Computed values

Ga4N2PAs (R3m) by r²SCAN -> mean atomic volume 16.2 Å^3/atom
TaRuPtNi (Pmmm) by LDA -> mean atomic volume 13.6 Å^3/atom
Nb2ZnC (P63/mmc), (10-10) in-plane biaxial strain of +1% by HSE06 -> mean atomic volume 14.6 Å^3/atom
Mg2ZnCd3Se2Te4 (C2) by GGA-PBEsol -> mean atomic volume 30.5 Å^3/atom
CsRbK2Cd4As4 (C2/m) by r²SCAN -> mean atomic volume 31.8 Å^3/atom
CsCu2BiCl6 (R-3), -1% [0001] uniaxial strain by SevenNet-0 (machine-learned potential) -> mean atomic volume 34.0 Å^3/atom
Cd3SnSe4 (I-42m) by GGA-PBEsol -> mean atomic volume 30.2 Å^3/atom
copper(I) tetracyanoborate (P-43m), (001) in-plane biaxial strain of -0.8% by GGA-PBEsol -> mean atomic volume 15.4 Å^3/atom
RuCuP (F-43m) by r²SCAN -> mean atomic volume 13.4 Å^3/atom
BaSr3Li4Sb4 (C2/m) by BLYP -> mean atomic volume 30.7 Å^3/atom
PdNiGe (P4/nmm) by HISS -> mean atomic volume 13.2 Å^3/atom
Hf2Si (I4/mcm), +2.4% biaxial strain in the (001) plane by BEEF-vdW -> mean atomic volume 19.3 Å^3/atom